## β-silicon nitride, Tc$_{\mathrm{Si}}$ defect, charge -2, spin 1/2, about C1 symmetry, nucleus: Si with 4 N at 1.65 to 1.76 Å, 3.03 Å from the atom with the most spin
PBEsol on HSE06 geometries results
remark: the isotropic part lacks core polarization
isotropic ²⁹Si hyperfine coupling a: -37.7 MHz
axial ²⁹Si hyperfine coupling b (A∥ = a + 2b): -1.30 MHz

## 4H-silicon carbide (space group P6$_{3}$mc), pair made of C on the Si site and vanadium substituting for Si, 4H polytype, charge 0, spin 1/2, on the quasi-cubic site of Si and the quasi-cubic site of Si, about C1 symmetry, nucleus: Si with 4 C at 1.86 to 1.89 Å, 3.13 Å from the atom with the most spin
DD-PBE0 on HSE06 geometries results
remark: rough, as it's sensitive to the k-mesh; the isotropic part lacks core polarization
isotropic ²⁹Si hyperfine coupling a: -22.5 MHz
axial ²⁹Si hyperfine coupling b (A∥ = a + 2b): -1.07 MHz

## silicon, (In$_{\mathrm{Si}}$ + Pt$_{\mathrm{Si}}$) complex, charge 0, spin 1/2, about Cs symmetry, nucleus: Si with 4 Si at 2.34 to 2.36 Å, 6.13 Å from the atom with the most spin, mean of 2 alike
PBEsol on HSE06 geometries results
remark: the isotropic part lacks core polarization
isotropic ²⁹Si hyperfine coupling a: -20.7 MHz
axial ²⁹Si hyperfine coupling b (A∥ = a + 2b): -4.07 MHz

## zinc-blende Si$_{0.5}$Ge$_{0.5}$, Cd$_{\mathrm{Si}}$ defect, an ordered alloy, charge 0, spin 1, about C3v symmetry, nucleus: Si with 4 Ge at 2.37 to 2.41 Å, 4.79 Å from the atom with the most spin, mean of 3 alike
HSE06 results
remark: the ground state is unsure; probably depends on the cell's size; the isotropic part lacks core polarization
isotropic ²⁹Si hyperfine coupling a: -1.71 MHz
axial ²⁹Si hyperfine coupling b (A∥ = a + 2b): -1.02 MHz

## HfSiO4 (space group I41/amd), Ti on Hf's site, charge -2, spin 1, about Cs symmetry, nucleus: Si with 4 O at 1.60 to 1.64 Å, 3.66 Å from the atom with the most spin, mean of 2 alike
r2SCAN on HSE06 geometries results
remark: the isotropic part lacks core polarization
isotropic ²⁹Si hyperfine coupling a: -2.29 MHz
axial ²⁹Si hyperfine coupling b (A∥ = a + 2b): 0.29 MHz

## c-boron nitride, Si$_{\mathrm{B}}$ defect, charge 0, spin 1/2, about C3v symmetry, nucleus: Si with 4 N at 1.68 to 1.69 Å, part of the defect and with the most spin
r2SCAN on HSE06 geometries results
remark: this charge is never the stable one; the cell is far too small for this state; the isotropic part lacks core polarization
isotropic ²⁹Si hyperfine coupling a: -9.87 MHz
axial ²⁹Si hyperfine coupling b (A∥ = a + 2b): -4.40 MHz

## orthorhombic hafnium oxide (space group Pca2$_{1}$), (Si$_{\mathrm{Hf}}$ + O$_{\mathrm{i}}$) complex, charge +1, spin 1/2, about C1 symmetry, nucleus: Si with 6 O at 1.72 to 1.89 Å, part of the defect, 1.81 Å from the atom with the most spin
PBEsol on HSE06 geometries results
remark: the electron may be partly the host's own; the isotropic part lacks core polarization
isotropic ²⁹Si hyperfine coupling a: 13.4 MHz
axial ²⁹Si hyperfine coupling b (A∥ = a + 2b): -0.78 MHz

## Si2N2O (space group Cmc21), Mn on Si's site, charge 0, spin 3/2, about C1 symmetry, nucleus: Si with 1 O at 1.62 Å and 3 N at 1.72 to 1.73 Å, 2.97 Å from the atom with the most spin
r2SCAN on HSE06 geometries results
remark: the isotropic part lacks core polarization
isotropic ²⁹Si hyperfine coupling a: -8.24 MHz
axial ²⁹Si hyperfine coupling b (A∥ = a + 2b): -0.87 MHz